Simulation summary

tetragonal Cu$_2$MgSnTe$_4$ (P$\bar{4}$2m), 300 K / r2SCAN+rVV10 / median free path (heat carriers): 98 nm / median speed (heat carriers): 1.7 km/s / median lifetime (heat carriers): 52 ps
trigonal BaMg$_5$Sb$_4$ (P$\bar{3}$m1) / HSE06 + spin-orbit coupling / undoped Seebeck coefficient (600 K): -169 μV/K / undoped Seebeck coefficient (900 K): -184 μV/K
Bi2O3 (P63mc) / r2SCAN / formation energy: -1.23 eV/atom; vs observed: Bi2O3 (monoclinic, P21/c): formation enthalpy = -574 kJ/mol (298 K)
tetragonal Ba$_3$TiO$_5$ (I4/mcm), holes / r2SCAN + spin-orbit coupling / highest power factor over relaxation time (300 K): 41 ×10¹⁰ W/(m K² s) / highest power factor over relaxation time (600 K): 71 ×10¹⁰ W/(m K² s) / highest power factor over relaxation time (900 K): 84 ×10¹⁰ W/(m K² s)